DFT results

* CdSc2O4 (P-42m): PBEsol (remark: doubtful: two programs disagree under PBEsol; without LO-TO splitting) highest zone-center phonon 649 cm-1
* Al2BAs3 (Imm2): PBEsol (remark: without LO-TO splitting) highest zone-center phonon 598 cm-1
* ordered In0.25Al0.75Sb0.25As0.75 (P3m1): PBEsol (remark: without LO-TO splitting) highest zone-center phonon 365 cm-1
* GaGeS3 (P-31m): PET-OMAD-S+D3(BJ) (machine-learned potential) (remark: without LO-TO splitting) highest zone-center phonon 403 cm-1